DFT results

According to r2SCAN, Au migration by the vacancy mechanism in ScAl (space group Pm-3m) (on Al's site, paired with a vacancy of Al) (remark: not checked against measurements) has a solute-vacancy binding energy (positive if they attract) of 0.20 eV. At the optB86b-vdW on r2SCAN geometries level, cadmium diffusing by the vacancy mechanism in RuSi (space group No. 221) (Ru-site substitutional–vacancy pair, vacancy also on the Ru site) (remark: not checked against measurements; may not be converged with the cell's size) shows a solute-vacancy binding energy (positive if they attract) of 0.29 eV. According to RPBE on r2SCAN geometries, Hf migration by the vacancy mechanism in Nb4N3 (space group I4/mmm) (on Nb's site, paired with a vacancy of Nb) (remark: not checked against measurements) has a solute-vacancy binding energy (positive if they attract) of 0.09 eV. According to optB86b-vdW on r2SCAN geometries, tantalum diffusing by the vacancy mechanism in MoC (space group No. 187) (Mo-site substitutional–vacancy pair, vacancy also on the Mo site) (remark: not checked against measurements) has a solute-vacancy binding energy (positive if they attract) of 0.21 eV. At the r2SCAN level, molybdenum diffusing by the vacancy mechanism in ZrC (space group No. 225) (Zr-site substitutional–vacancy pair, vacancy also on the Zr site) (remark: not checked against measurements) shows a solute-vacancy binding energy (positive if they attract) of 0.85 eV. At the RPBE on r2SCAN geometries level, germanium diffusing by the vacancy mechanism in ZrSi2 (space group No. 63) (substitutional on the Si site, bound to V_Si, lattice parameters c < a < b) (remark: not checked against measurements) shows a solute-vacancy binding energy (positive if they attract) of 0.07 eV. According to PBEsol on r2SCAN geometries, lanthanum diffusing by the vacancy mechanism in VN (space group No. 187) (V-site substitutional–vacancy pair, vacancy also on the V site) (remark: not checked against measurements; a structure wasn't relaxed in its final electronic state) has a solute-vacancy binding energy (positive if they attract) of 2.37 eV. According to r2SCAN, antimony diffusing by the vacancy mechanism in NbSi2 (space group No. 180) (Si-site substitutional–vacancy pair, vacancy also on the Si site) (remark: not checked against measurements) has a solute-vacancy binding energy (positive if they attract) of 0.67 eV. At the RPBE on r2SCAN geometries level, osmium diffusing by the vacancy mechanism in TaSi2 (space group No. 180) (Ta-site substitutional–vacancy pair, vacancy also on the Ta site) (remark: not checked against measurements) shows a solute-vacancy binding energy (positive if they attract) of 0.37 eV. According to optB86b-vdW on r2SCAN geometries, potassium diffusing by the vacancy mechanism in IrSi (space group No. 62) (at a Si lattice site with a paired Si vacancy, cell axes ordered b < a < c) (remark: not checked against measurements; may not be converged with the cell's size; the host rearranges differently round the pair and the lone vacancy; in the lowest pair an atom of Ir has filled the Si vacancy and left its own site empty) has a solute-vacancy binding energy (positive if they attract) of 2.32 eV. According to PBEsol on r2SCAN geometries, zinc diffusing by the vacancy mechanism in AuAl2 (space group No. 225) (Al-site substitutional–vacancy pair, vacancy also on the Al site) (remark: not checked against measurements) has a solute-vacancy binding energy (positive if they attract) of 0.03 eV. At the RPBE on r2SCAN geometries level, Ag migration by the vacancy mechanism in Ni2Si (space group Pnma) (on Ni's site, paired with a vacancy of Ni, axes b < a < c) (remark: not checked against measurements) shows a solute-vacancy binding energy (positive if they attract) of 0.21 eV. According to PBEsol on r2SCAN geometries, calcium diffusing by the vacancy mechanism in RhSi (space group No. 62) (at a Si lattice site with a paired Si vacancy, cell axes ordered b < a < c) (remark: not checked against measurements; the host rearranges differently round the pair and the lone vacancy) has a solute-vacancy binding energy (positive if they attract) of 1.18 eV. At the RPBE on r2SCAN geometries level, lanthanum diffusing by the vacancy mechanism in Ta2C (space group No. 164) (Ta-site substitutional–vacancy pair, vacancy also on the Ta site) (remark: not checked against measurements) shows a solute-vacancy binding energy (positive if they attract) of 2.68 eV. At the RPBE on r2SCAN geometries level, tantalum diffusing by the vacancy mechanism in NbC (space group No. 225) (Nb-site substitutional–vacancy pair, vacancy also on the Nb site) (remark: not checked against measurements; the ideal crystal is unstable in this method) shows a solute-vacancy binding energy (positive if they attract) of 0.04 eV. At the r2SCAN level, In migration by the vacancy mechanism in V2AlC (space group P63/mmc) (on Al's site, paired with a vacancy of Al) (remark: not checked against measurements) shows a solute-vacancy binding energy (positive if they attract) of 0.19 eV. At the optB86b-vdW on r2SCAN geometries level, zirconium diffusing by the vacancy mechanism in Ni3Si (space group No. 221) (Ni-site substitutional–vacancy pair, vacancy also on the Ni site) (remark: not checked against measurements) shows a solute-vacancy binding energy (positive if they attract) of 0.65 eV. At the optB86b-vdW on r2SCAN geometries level, molybdenum diffusing by the vacancy mechanism in PtAl2 (space group No. 225) (Al-site substitutional–vacancy pair, vacancy also on the Al site) (remark: not checked against measurements) shows a solute-vacancy binding energy (positive if they attract) of 0.12 eV. At the RPBE on r2SCAN geometries level, hafnium diffusing by the vacancy mechanism in MoN (space group No. 62) (substituting for Mo, with an Mo vacancy partner, cell setting b < c < a) (remark: not checked against measurements; the perfect host can distort, which makes this less sure; a structure wasn't relaxed in its final electronic state) shows a solute-vacancy binding energy (positive if they attract) of 0.48 eV. According to RPBE on r2SCAN geometries, yttrium diffusing by the vacancy mechanism in TiSi2 (space group No. 63) (replacing titanium, paired with a titanium vacancy, with a < c < b) (remark: not checked against measurements) has a solute-vacancy binding energy (positive if they attract) of 0.09 eV. According to RPBE on r2SCAN geometries, calcium diffusing by the vacancy mechanism in Ni2Al3 (space group No. 164) (Al-site substitutional–vacancy pair, vacancy also on the Al site) (remark: not checked against measurements; the host rearranges differently round the pair and the lone vacancy) has a solute-vacancy binding energy (positive if they attract) of 2.11 eV. At the optB86b-vdW on r2SCAN geometries level, Cu migration by the vacancy mechanism in IrAl (space group Pm-3m) (on Ir's site, paired with a vacancy of Ir) (remark: not checked against measurements; may not be converged with the cell's size) shows a solute-vacancy binding energy (positive if they attract) of -0.11 eV. At the r2SCAN level, lithium diffusing by the vacancy mechanism in Ru2Al3 (space group No. 139) (Ru-site substitutional–vacancy pair, vacancy also on the Ru site) (remark: not checked against measurements) shows a solute-vacancy binding energy (positive if they attract) of 0.44 eV. According to RPBE on r2SCAN geometries, Sb migration by the vacancy mechanism in CuAl2 (space group I4/mcm) (on Al's site, paired with a vacancy of Al) (remark: not checked against measurements) has a solute-vacancy binding energy (positive if they attract) of 0.26 eV. At the optB86b-vdW on r2SCAN geometries level, bismuth diffusing by the vacancy mechanism in HfN (space group No. 225) (N-site substitutional–vacancy pair, vacancy also on the N site) (remark: not checked against measurements) shows a solute-vacancy binding energy (positive if they attract) of 0.44 eV. According to PBEsol on r2SCAN geometries, beryllium diffusing by the vacancy mechanism in TiB2 (space group No. 191) (Ti-site substitutional–vacancy pair, vacancy also on the Ti site) (remark: not checked against measurements; may not be converged with the cell's size) has a solute-vacancy binding energy (positive if they attract) of -0.06 eV. According to RPBE on r2SCAN geometries, Ca migration by the vacancy mechanism in WSi2 (space group I4/mmm) (on Si's site, paired with a vacancy of Si) (remark: not checked against measurements; may not be converged with the cell's size) has a solute-vacancy binding energy (positive if they attract) of 0.85 eV. According to optB86b-vdW on r2SCAN geometries, Si migration by the vacancy mechanism in HfB2 (space group P6/mmm) (on Hf's site, paired with a vacancy of Hf) (remark: not checked against measurements; may not be converged with the cell's size) has a solute-vacancy binding energy (positive if they attract) of 0.99 eV. At the PBEsol on r2SCAN geometries level, iridium diffusing by the vacancy mechanism in RhAl (space group No. 221) (from substitutional Ir on the Al sublattice plus an Al vacancy, the most stable pair having Ir on an Rh site) (remark: not checked against measurements; the host rearranges differently round the pair and the lone vacancy) shows a solute-vacancy binding energy (positive if they attract) of 0.25 eV. At the RPBE on r2SCAN geometries level, platinum diffusing by the vacancy mechanism in NbN (space group No. 187) (Nb-site substitutional–vacancy pair, vacancy also on the Nb site) (remark: not checked against measurements) shows a solute-vacancy binding energy (positive if they attract) of 0.96 eV. According to PBEsol on r2SCAN geometries, osmium diffusing by the vacancy mechanism in V2N (space group No. 162) (V-site substitutional–vacancy pair, vacancy also on the V site) (remark: not checked against measurements) has a solute-vacancy binding energy (positive if they attract) of 0.53 eV. At the RPBE on r2SCAN geometries level, sodium diffusing by the vacancy mechanism in Ti2CN (space group No. 141) (ordered-alloy cell, substitutional defect at Ti as a complex with a Ti monovacancy) (remark: not checked against measurements) shows a solute-vacancy binding energy (positive if they attract) of -0.06 eV.